amorphous InGaO_x (In/Ga = 1/5), Ga atom (bonded to 5 O at 1.84 to 2.05 Å), defect-free, quenched sample 3 | r2SCAN (remark: such values missed their lab check; a learned potential made the glass) | quadrupole coupling C_Q of ⁷¹Ga: -19.4 MHz | field-gradient asymmetry η: 0.88
Al(N(CH₃)₂)2Cl on Al-terminated NiAl(100) | r2SCAN+rVV10//rev-vdW-DF2 (remark: the same calculation in rev-vdW-DF2 missed its lab check on binding energies) | harmonic free energy of adsorption at 10 Pa (200 °C): -2.22 eV | harmonic free energy of adsorption at 10 Pa (300 °C): -1.89 eV | harmonic free energy of adsorption at 10 Pa (400 °C): -1.57 eV
a Si vacancy with added 2 H near the interface of HfSiO4 on Si(001), 3.1 Å into the Si from interface 1, the upper (001) face of Si against HfSiO4 | HSE06 (remark: one site in one model) | net spin moment (charge state +2): 0.00 μB
fluorinated m-HfO₂(1̄11) with 18.3 F/nm², reaction Hf* + 4 F* + 2 Hdmae(g) → Hf vacancy + HfF2(dmae)2(g) + 2 HF(g) (dmae = 2-dimethylaminoethoxide) at a top Hf atom (originally bonded to 6 F; already out on the surface, 6.3 Å from its lattice site), in a rebuilt form of the surface, 1.31 nm² cell | r2SCAN+rVV10 (remark: this method missed its lab check on which materials etch; the last uptake includes an O atom's return to its site; the surface has many rebuilt forms, and lower ones may exist; the surface is metastable, as it has a lower form) | overall reaction energy per atom removed: 2.19 eV